Calculated properties

## monoclinic Cu2PdBr8 [C2/m, #12]
r2SCAN+rVV10 results
formation energy from the elements: -0.25 eV per atom

## hexagonal YHfNi2P2 [P63/mmc, #194]
r2SCAN results
formation energy from the elements: -1.24 eV per atom

## tetragonal VNi15Al4 [P4/mmm, #123]
r2SCAN results
formation energy from the elements: -0.40 eV per atom

## tetragonal LaIr2GeP [P4/nmm, #129]
r2SCAN results
formation energy from the elements: -0.98 eV per atom

## monoclinic Rb2CaPbCl6 [P21/c, #14]
r2SCAN+rVV10 results
formation energy from the elements: -2.21 eV per atom

## ScHf2Pd9 [P4/mmm]
r2SCAN results
formation energy from the elements: -0.90 eV per atom

## tetragonal ordered SrGa1.5Al2.5 [P-4m2, #115]
r2SCAN results
formation energy from the elements: -0.36 eV per atom

## WMoRh6 [P-6m2]
r2SCAN results
formation energy from the elements: -0.27 eV per atom

## triclinic MnPd6Au2 [P-1, #2]
r2SCAN results
formation energy from the elements: -0.20 eV per atom

## monoclinic LiAuCl4 (lithium tetrachloroaurate) [C2/c, #15]
r2SCAN+rVV10 results
formation energy from the elements: -1.05 eV per atom

## orthorhombic LaNiGe2 [Cmmm, #65]
r2SCAN results
formation energy from the elements: -0.75 eV per atom

## Se [Pbam]
r2SCAN+rVV10 results
formation energy from the elements: 0.16 eV per atom
lab value: Se (amorphous): formation enthalpy 1.2 kcal/mol (298 K, glassy)

## ZrPtAl5 [P4/mmm]
r2SCAN results
formation energy from the elements: -0.66 eV per atom

## CsHgBr2 [I-42m]
r2SCAN+rVV10 results
formation energy from the elements: -1.24 eV per atom

## Mg2CoGa8 [P4/mmm]
r2SCAN results
formation energy from the elements: -0.08 eV per atom

## triclinic Cu3TaNbO8 [P1, #1]
r2SCAN+U results
formation energy from the elements: -2.03 eV per atom

## orthorhombic NdAuAl [Pnma, #62]
r2SCAN results
formation energy from the elements: -0.82 eV per atom

## rhombohedral NaPuBr6 [R-3, #148]
r2SCAN+U results
formation energy from the elements: -1.35 eV per atom

## monoclinic Zn5Ga6 [C2/m, #12]
r2SCAN results
formation energy from the elements: 0.09 eV per atom

## orthorhombic PtCu3Zn4 [Pmma, #51]
r2SCAN results
formation energy from the elements: -0.24 eV per atom

## monoclinic ordered InSb0.5P0.5 [Cm, #8]
r2SCAN+rVV10 results
formation energy from the elements: -0.24 eV per atom

## rhombohedral NpPuO4 [R-3m, #166]
r2SCAN results
formation energy from the elements: -3.64 eV per atom

## tetragonal Ni9SnSb2 [P4/mmm, #123]
r2SCAN results
formation energy from the elements: -0.11 eV per atom

## monoclinic TiCr2P3 [Pm, #6]
r2SCAN results
formation energy from the elements: -0.78 eV per atom